{"formula": "AlEt2Cl adsorbed on α-cristobalite SiO2(101) with 4.9 single silanols per nm²", "case": "associative (non-dissociative) adsorption at 0.61 nm⁻²", "xc": "r2SCAN+rVV10", "total Bader charge summed over the adsorbate atoms, net of nuclear charge [e]": 0.07, "ΔE_vac on adsorption [eV]": 0.22}
{"formula": "adsorption system of SiH2Cl2 on hydroxylated In2O3(111) (bixbyite), 3.4 bridging OH nm^-2", "case": "coverage 0.56 per nm², reacted: split into SiHCl2 (on O) and H (on O), 1 Si-H bond opened", "xc": "r2SCAN+rVV10", "remark": "not checked against measurements; electrons probably enter the slab's conduction band, so it's sensitive to the cell and method; other products may be lower", "reactive adsorption energy relative to the gas-phase molecule (negative = exothermic) [eV]": -1.33}
{"formula": "an isolated pair of neutral Be and Br atoms", "case": "lowest electronic state found, relative to the separate atoms", "xc": "scalar-relativistic ωB97M-V", "remark": "not checked against measurements", "V(r = 0.35 Å) [eV]": 856.6, "V(r = 0.4 Å) [eV]": 623.7, "V(r = 0.45 Å) [eV]": 455.9, "V(r = 0.5 Å) [eV]": 337.0, "V(r = 0.6 Å) [eV]": 193.6, "V(r = 0.7 Å) [eV]": 119.2}
{"formula": "Cu", "sg": "Fm-3m", "case": "Al-P pair (Al on Cu's site and P on Cu's site), 108-site supercell", "xc": "r2SCAN", "remark": "this method missed its lab check on indium's pairs in Cu and Ag; may not be converged with the k-mesh", "binding energy Eb in the most energetically favorable arrangement identified (positive values indicate attraction) [eV]": -0.004}